Computed values

Formula & Symmetry & System & Functional & Remark & Formation energy [eV] \\
\hline
SrCa2CuF8 & P-1 & neutral H interstitial, 36-atom cell, from the pure elements & PET-OMat-S (machine-learned potential) & - & -0.37 \\
tetragonal Ag6InAl intermetallic & P4/mmm, tetragonal & Vac_Ag (q = 0) (next to 8 Ag and 4 Al), 32-atom simulation cell, with respect to the elemental phases & r²SCAN & - & 0.71 \\
PtPd12Sn3 & P4/mmm & neutral Pd vacancy (site 1 of 5), 32-atom cell, from the pure elements & r2SCAN+SOC & doubtful: it includes the strain energy of another functional's geometry & 1.29 \\
MgLa2Ge2 & P4/mbm & neutral Ge-on-Mg antisite, 30-atom cell, from the pure elements & PBEsol & - & 0.15 \\